{"compound": "Hf2Sb", "space_group": "I4/mmm", "system": "Bi substituting for Sb, 1 in 16", "method": "HSE", "ΔE_sub [eV]": 0.85}
{"compound": "GaCo₅", "space_group": "C2/m", "method": "GGA-PBEsol", "DOS within ~0.4 eV of EF [states/eV per atom]": 1.165, "spin polarization ratio near the Fermi energy [%]": -53.38, "largest local spin magnetic moment μ_spin [μ_B]": 1.532}
{"compound": "ruthenium monoboride", "system": "(112̄0)-oriented film, ca. 7 Å thick, outermost ruthenium exchanged for cobalt", "method": "PBEsol+DMFT", "computed Eg [eV]": 0.00}
{"compound": "LaMnSbO6", "space_group": "P312", "system": "(11-20) surface, 7.7 Å film", "method": "vdW-DF-cx", "IP [eV]": 5.50}
{"compound": "Sc4Zr5", "space_group": "I4/mmm", "system": "(101) surface, 8.1 Å film", "method": "r2SCAN+D3(BJ)+SOC", "DOS within ~0.2 eV of EF [states/eV per atom]": 1.253}
{"compound": "Ta2CrMn3", "space_group": "R-3m", "system": "Zn substituting for Mn, 16.7% Zn", "method": "DFT-LDA", "DOS within ~0.4 eV of EF [states/eV per atom]": 1.183, "spin polarization ratio near the Fermi energy [%]": 6.33, "total spin magnetic moment of the cell [μ_B]": 1.967, "largest local spin magnetic moment μ_spin [μ_B]": 0.869}
{"compound": "Ni₅Ru₄V₄ (100) surface", "space_group": "I4/m", "system": "film thickness 9.2 Å", "method": "DFT-LDA", "remark": "doubtful: it includes the strain energy of another functional's geometry", "E_surf [J/m^2]": 3.49}
{"compound": "diantimony pentaselenide", "space_group": "C2/m", "method": "HSE06+D3(BJ)", "computed Eg [eV]": 1.37}
{"compound": "TiNbC", "space_group": "R3m", "system": "neutral Ti interstitial, 24-atom cell", "method": "vdW-DF-C09", "DOS within ~0.4 eV of EF [states/eV per atom]": 0.629}
{"compound": "TiBrClI", "space_group": "P21/m", "method": "rev-vdW-DF2", "TiBr₂I–TiCl₂I mixing energy (Cmcm endmembers as reference) [meV/atom]": -1.587}
{"compound": "Zn₆MgS₇", "space_group": "R3m", "system": "neutral Zn vacancy (site 3 of 6), 42-atom supercell", "method": "HSE", "remark": "doubtful: the moment doesn't fit the electron count, so bands are partly filled on this k-mesh", "computed largest Eg near the Fermi energy [eV]": 2.824, "computed energy gap between occupied and unoccupied states [eV]": 0.000, "total spin magnetic moment of the cell [μ_B]": 1, "largest local spin magnetic moment μ_spin [μ_B]": 0.382}
{"compound": "GaSc₂YN₄", "space_group": "Pm", "system": "substitutional Mg impurity at the Sc site (site 2 of 2), 1 in every 8 substituted", "method": "PET-OMat-S (machine-learned potential)", "ΔE_sub [eV]": 2.89}
{"compound": "Nb2IrPd", "system": "(110) film, about 8 Å thick, with Ta for the outermost Nb", "method": "DFT-LDA", "DOS within ~0.2 eV of EF [states/eV per atom]": 0.858}
{"compound": "Cu₂LaGeSi", "space_group": "I4mm", "system": "substitutional As impurity at the Si site, 1 in every 5 substituted", "method": "HSE", "ΔE_sub [eV]": -0.60}
{"compound": "TiHf₄S₄Se₆", "space_group": "P3m1", "system": "neutral interstitial Se, 45-atom supercell", "method": "r2SCAN+D3(BJ)", "maximum host-atom displacement [Å]": 1.110}
{"compound": "c-trizirconium tetranitride", "system": "substitutional Cu impurity at the Zr site, dopant: Cu, 8.33%", "method": "HLE17", "computed largest Eg near the Fermi energy [eV]": 0.792, "computed energy gap between occupied and unoccupied states [eV]": 0.000, "experimental value": "undoped Zr3N4 (cubic (c-Zr3N4), I-43d): band gap 1.6 eV"}